Calculated properties

r²SCAN predicts that CrB-type ZrAl has a density of 5.00 g/cm³, an energy above competing phases of 21 meV/atom, a cohesive energy of 5.16 eV/atom and a states at Fermi level of 0.58 per eV per atom. Measurements on ZrAl (Cmcm) find a density of 5.02 g/cm³ (X-ray density, Guinier X-ray diffraction).
r2SCAN+rVV10 predicts that monoclinic diarsenic triselenide has a density of 4.91 g/cm³, an energy above competing phases of -34 meV/atom and a cohesive energy of 2.98 eV/atom. Experimentally, it has a density of 4.85 g/cm³ (monoclinic, single crystal, 293 K). Experimentally, As2Se3 (phase not stated) has a cohesive energy of 2.93 eV per atom (heats of formation).
r2SCAN+rVV10 gives Cs2TeI4Br2 (I4/mmm) a density of 4.71 g/cm³, an energy above competing phases of 8 meV/atom and a cohesive energy of 2.47 eV/atom.
r2SCAN+D4 predicts that silver bismuth diselenide (AgBiSe2) (Pnma) has a density of 7.12 g/cm³ and an energy above competing phases of 50 meV/atom. In experiments on AgBiSe2 (P-3m1), the density is 7.95 g/cm³ (300 K, X-ray density).
PBE gives Ga4SiSe4 (I-4) a density of 4.56 g/cm³, an energy above competing phases of 44 meV/atom and a cohesive energy of 3.32 eV/atom.
r2SCAN+U predicts that Cs2HgMnF6 (Fm-3m) has a density of 5.99 g/cm³ and an energy above competing phases of 53 meV/atom.
r²SCAN predicts that MgTaFe4 (F-43m) has a density of 8.91 g/cm³, a cohesive energy of 4.70 eV/atom and a states at Fermi level of 0.389 per eV per atom.
r²SCAN predicts that Li7NiN2 (P3m1) has a density of 1.82 g/cm³, an energy above competing phases of 136 meV/atom, a cohesive energy of 2.75 eV/atom and a states at Fermi level of 0.06 per eV per atom.
r²SCAN gives ZrMoGe (Pnma) a density of 8.23 g/cm³, a cohesive energy of 5.72 eV/atom and a states at Fermi level of 0.40 per eV per atom.
r2SCAN+U+rVV10 gives CoTiI5 (Cmme) a density of 4.57 g/cm³ and an energy above competing phases of 25 meV/atom.
r2SCAN+rVV10 gives Rb2NaRhF6 (Fm-3m) a density of 4.60 g/cm³, an energy above competing phases of -70 meV/atom and a cohesive energy of 4.09 eV/atom. Measurements on it find a density of 4.42 g/cm³ (elpasolite, powder).
r²SCAN predicts that CuFeO(AsO4) (C2/c) has a density of 4.82 g/cm³, an energy above competing phases of 46 meV/atom and a cohesive energy of 4.46 eV/atom.
r²SCAN predicts that BaGd2O4 (Fd-3m) has a density of 6.67 g/cm³, an energy above competing phases of 28 meV/atom and a cohesive energy of 6.51 eV/atom.
r²SCAN gives Sr2GaPaO6 (P21/c) a density of 6.90 g/cm³, an energy above competing phases of 29 meV/atom and a cohesive energy of 6.17 eV/atom.
r²SCAN gives Lu2NiIn (Fm-3m) a density of 10.13 g/cm³, a cohesive energy of 4.29 eV/atom and a states at Fermi level of 0.43 per eV per atom.
r2SCAN+rVV10 predicts that Rb2CuFeCl6 (Fm-3m) has a density of 3.58 g/cm³, an energy above competing phases of -18 meV/atom and a cohesive energy of 3.44 eV/atom.
r2SCAN+rVV10 gives ZnGaAsTe (R3m) a density of 5.56 g/cm³, an energy above competing phases of 54 meV/atom and a cohesive energy of 3.00 eV/atom.
r²SCAN predicts that MnPdP (P-62m) has a density of 7.34 g/cm³, an energy above competing phases of 18 meV/atom, a cohesive energy of 4.11 eV/atom and a states at Fermi level of 0.30 per eV per atom.
r2SCAN+U gives Mn2CrF6 (P21/c) a density of 3.90 g/cm³ and an energy above competing phases of 22 meV/atom.
r²SCAN gives Re3B (C2/m) a density of 19.16 g/cm³, an energy above competing phases of -27 meV/atom, a cohesive energy of 7.43 eV/atom and a states at Fermi level of 0.50 per eV per atom. When Re3B (Cmcm) is measured, the density is 19.355 g/cm³ (X-ray).
r²SCAN predicts that Cs2PbHgF6 (Fm-3m) has a density of 6.28 g/cm³, an energy above competing phases of 0 meV/atom and a cohesive energy of 3.45 eV/atom.
r2SCAN+U gives FeV2O4 (Fddd) a density of 4.85 g/cm³ and an energy above competing phases of -39 meV/atom. In experiments on FeV2O4 (spinel, Fd-3m), the density is 4.89 g/cm³ (X-ray density).
r2SCAN+U gives vanadium(IV) oxide (VO2) (C2/m) a density of 4.78 g/cm³, an energy above competing phases of 67 meV/atom and a states at Fermi level of 0.17 per eV per atom. Experiment gives VO2 (P21/c) a density of 4.68 g/cm³.
r²SCAN gives Y3Au2Al4 (P-62m) a density of 6.74 g/cm³, an energy above competing phases of 73 meV/atom, a cohesive energy of 4.44 eV/atom and a states at Fermi level of 0.43 per eV per atom.